Computed values

Formula & Space group & System & Functional & Remark & Result & observed \\
\hline
Cu$_4$PdPt$_4$ (110) & I4/mmm, No. 139 & 11.3 Å thin film & HSE06 & - & work function Φ 4.99 eV & - \\
Al$_3$Ni$_2$PtCo$_6$ & P-1, No. 2 & - & PBEsol & - & DOS within ~0.4 eV of E$_F$ 1.123 states/eV per atom; electron spin polarization in an energy window around E$_F$ -52.49 %; maximum atom-resolved spin moment 1.268 μ_B & - \\
Ga$_5$Mn$_2$ (100) & P4/mbm, No. 127 & 13.0 Å thin film & r2SCAN+rVV10 & - & DOS within ~0.2 eV of E$_F$ 0.442 states/eV per atom; electron spin polarization in an energy window around E$_F$ -17.98 %; maximum atom-resolved spin moment 3.700 μ_B & - \\
Mg$_2$OS & Pmmn, No. 59 & - & HSE06 & - & a-axis lattice constant 3.526 Å; b-axis length 3.989 Å; lattice parameter c 7.852 Å & - \\
Pt2Ni2GeSi & P4mm & Co substituting for Ni, 1 in 8 & r2SCAN & - & a-axis lattice constant 3.587 Å; lattice parameter c 6.104 Å; average of the 12 shortest interatomic distances from the doping site 2.573 Å; change in cell volume per atom -0.130 % & - \\
Zn$_2$Si$_2$P$_3$As & C2, No. 5 & Se dopant on an As site, site fraction 1/4 & r2SCAN & - & energy of substitution 0.73 eV & - \\
Mg$_3$CaBa$_2$ & P4/mmm, No. 123 & Zr dopant on a Ca site, 25% Zr doping & TASK & - & DOS within ~0.4 eV of E$_F$ 0.796 states/eV per atom & - \\
InTi$_4$MgC$_2$ & P-6m2, No. 187 & Au dopant on a Mg site, site fraction 1/4 & HSE06 & doubtful: it includes the strain energy of another functional's geometry & energy of substitution -0.97 eV & - \\
stannite ZnCu$_2$GeSe$_4$ & - & Sn dopant on a Cu site, site fraction 1/8 & r2SCAN & - & computed maximum bandgap in the neighbourhood of the Fermi energy 0.249 eV; computed ε(lowest unoccupied) − ε(highest occupied) 0.000 eV & undoped ZnCu2GeSe4 (phase not stated): band gap 1.6 eV (direct) \\
V$_4$N$_3$ & I4/mmm, No. 139 & - & HSE06 & - & DOS within ~0.4 eV of E$_F$ 0.404 states/eV per atom & - \\
Mg2Ir2Al & Immm & (010) surface, 11.1 Å film & v2-sregTM & - & computed energy gap 0.00 eV & - \\
PtBaGe & P2$_1$3, No. 198 & - & optB88-vdW & - & DOS within ~0.4 eV of E$_F$ 0.306 states/eV per atom & - \\
4H-Ge & - & substitutional Ir (site 2 of 2), site fraction 1/32 & TM & doubtful & net magnetic moment of the simulation cell (spin only) 0.219 μ_B; maximum atom-resolved spin moment 0.057 μ_B & - \\
Al$_4$AuPdY$_2$ (010) & Amm2, No. 38 & 8.7 Å thin film & r2SCAN+rVV10 & - & work function Φ 4.12 eV & - \\
VBa$_2$PO$_7$ & Cm, No. 8 & neutral O vacancy (site 3 of 5), supercell size: 33 atoms & r2SCAN & - & computed maximum bandgap in the neighbourhood of the Fermi energy 2.212 eV; computed ε(lowest unoccupied) − ε(highest occupied) 2.212 eV & - \\
8H-ZnS & P6$_3$mc, No. 186 & Bi dopant on a S site (site 1 of 4), site fraction 1/32 & r2SCAN+rVV10 & - & energy of substitution 4.08 eV & - \\
Ni$_3$PtFe$_3$ (100) & I4mm, No. 107 & 5.1 Å thin film & HSE06 & doubtful: the cells may differ in a second way, such as a distortion that only some of them made, so their differences needn't come from the stated change & work function Φ 4.30 eV & - \\
ZnGePAs & Cc, No. 9 & S dopant on a P site, site fraction 1/8 & r2SCAN & - & a-axis lattice constant 7.881 Å; b-axis length 7.890 Å; lattice parameter c 6.775 Å; average of the 4 shortest interatomic distances from the doping site 2.434 Å; change in cell volume per atom 1.158 % & - \\
IrSrGe$_2$ & C2/c, No. 15 & Na dopant on a Sr site, site fraction 1/8 & HSE06 & - & energy of substitution 1.82 eV & - \\
WTaO$_4$ & Cm, No. 8 & 2D form, 1 monolayer & r2SCAN+D3(BJ) & - & formation energy per atom -2.20 eV per atom & - \\
Pd6InSb & P-6m2 & Pb substituting for In, 1 in 6 & HSE06 & - & energy of substitution 0.83 eV & - \\
lacunar spinel GaTi$_4$S$_8$ (001) & - & 4.9 Å thin film & SevenNet-l3i5 (machine-learned potential) & - & γ$_{surf}$ 0.23 J/m2 & - \\
NiPtFe$_3$Mn$_3$ & P4mm, No. 99 & neutral Fe-on-Ni antisite defect, vs. pure elements, 32 atoms/cell & PBEsol & doubtful & formation enthalpy 0.08 eV & - \\
Cu$_2$PdSe$_4$ & Imma, No. 74 & neutral Se-on-Pd antisite defect, supercell size: 28 atoms & HSE06 & - & DOS within ~0.4 eV of E$_F$ 0.470 states/eV per atom & - \\
InCu$_4$Ti$_3$ & P4/mmm, No. 123 & Sn dopant on an In site, site fraction 1/4 & PBEsol & - & energy of substitution -0.24 eV & - \\
CdLi$_2$SiO$_4$ & Pmn2$_1$, No. 31 & In dopant on a Si site, site fraction 1/4 & r2SCAN & - & energy of substitution 8.03 eV & - \\
PtPd3Sb & C2/m & Ag substituting for Pd (next to 6 Pd, 1 Pt and 5 Sb), 1 in 18 & r2SCAN & - & energy of substitution 0.66 eV & - \\
V$_2$BeO$_6$ & C2, No. 5 & - & MACE-MPA-0 (machine-learned potential) & doubtful & bulk modulus B 103 GPa & - \\
Al$_8$Cu$_2$Ag$_3$Ni & Pm, No. 6 & - & mBEEF & doubtful: it includes the strain energy of another functional's geometry & Ag$_2$CuAl$_4$–Ni$_2$CuAl$_4$ mixing energy (R3m endmembers as reference) 13.39 meV atom⁻¹ & - \\
VHf$_2$C$_3$ (110) & I4/mmm, No. 139 & 6.7 Å thin film & HSE06 & doubtful: it includes the strain energy of another functional's geometry & γ$_{surf}$ 1.35 J/m2 & - \\
InCuAgPd$_2$ (11-20) & R3m, No. 160 & 4.3 Å thin film & r2SCAN & - & mean NN distance 2.620 Å; extent of the slab's atomic coordinates along the surface normal 3.814 Å; shortest interatomic distance d$_{min}$ 2.376 Å & - \\
ordered AlAs$_{0.5}$Sb$_{0.5}$ & P3m1, No. 156 & - & r2SCAN+D3(BJ)+SOC & - & CBM effective mass 0.22 m0 & - \\